Q: What does r²SCAN give for cubic LiMnN (F-43m)?
A: The enthalpy of formation is -0.48 eV atom⁻¹.

Task: estimate the r²SCAN result for La2MnP2F2 (P-4m2).
Answer: enthalpy of formation -2.47 eV atom⁻¹

Task: estimate the r²SCAN result for hexagonal ThAuIn (P-62m).
Answer: enthalpy of formation -0.68 eV atom⁻¹

Q: What does optB86b-vdW give for Tm(OH)3 (R3c)?
A: The enthalpy of formation is -2.00 eV atom⁻¹.